Calculated properties

PBEsol on r2SCAN geometries predicts that Hf substituting for Ta in amorphous Ir45Ta55 (mean across local environments, one per site) (remark: the same calculation in r2SCAN missed its lab check; a learned potential made the glass; only 1 site gave a value; sites were chosen for an easy hop of the host's atom) has an activation energy of the vacancy hop relative to Ta's own (barrier difference less binding) of -1.26 eV. transition-state theory on PBEsol gives a single Ti adatom on Pt(111) under 3% of biaxial tension (remark: not checked against measurements; the prefactor is assumed, and may be tenfold off) a rate per path of exchange with a surface atom (25 °C) of 0.018 s⁻¹, a rate per path of exchange with a surface atom (100 °C) of 14 s⁻¹, a rate per path of exchange with a surface atom (250 °C) of 28000 s⁻¹ and a rate per path of exchange with a surface atom (400 °C) of 1.9e+06 s⁻¹. PBEsol gives the band of the bend of OH bonded to Si (mixed with the Si-O stretch of OH bonded to Si; motion of the slab's own bonds; the lower in wavenumber of 2 such; one mode per cell) at the reacting site after the step O-Ru(C5H5)* + H2O → O-Ru(OH)* + CpH (earlier: RuCp2 binds at O-H and loses Cp as CpH) on α-cristobalite SiO2(101) slab bearing 4.9 single silanols (≡Si-OH) per square nanometer of surface (1.6 nm² per periodic cell) (remark: such values missed their lab check in r2SCAN+rVV10; the product may have lower forms) a harmonic wavenumber of 868 cm-1. r2SCAN gives a Ga atom (bonded to 4 O; 3.84 Å from the defect) at an O vacancy holding one H (charge +1; as H on metal; the missing O was bonded to 1 In and 2 Ga; nearest metals Ga at 1.8 Å, Ga at 1.9 Å, In at 2.1 Å, Ga at 3.0 Å and Ga at 3.3 Å) in amorphous oxide of In and Ga in the atomic ratio 1:2 (remark: not checked against measurements; a learned potential made the glass; without the cell's charged background, about 0.2 eV higher per unit of positive charge; with the core hole its sign may differ) an initial-state Ga 1s binding-energy shift (relative to its element's mean in the defect-free film) of 0.30 eV and an initial-state Ga 1s binding-energy shift (relative to the same atom without the defect) of 0.17 eV.